Computed values

r2SCAN+rVV10 with HSE06 band edges predicts that Ge-site Sr in ordered GeSe₀.₇₅S₀.₂₅ in P1̄, #2 (an ordered alloy, on the 2i site with 1 S + 2 Se neighbours at a mean 2.53 Å, in the growth that favours it most, with chemical potentials relative to the elements of -4.66 eV for Sr and 0 eV for Ge) (remark: not converged with the cell's size; not checked against measurements) has an energy of formation for net charge 0 with the electron chemical potential at the VBM of 0.78 eV and a defect formation energy E^f for a mid-gap Fermi level of 0.78 eV. PBE0-D3(BJ) on r2SCAN+rVV10 geometries gives one Ar atom in a-Sc₂O₃ (at one cell's lowest site, centred 0.81 Å from the nearest atom of the undisturbed glass, closest contact Ar to O 2.64 Å) (remark: not checked against measurements; a learned potential made the glass; bonds of the glass change) an E(host + dissolved gas) − E(host) − E(free gas) of 2.15 eV.